Formula, Symmetry, Theory, Formation energy [eV per atom]
GaRh2Zr, I4/mmm, PBE, -0.9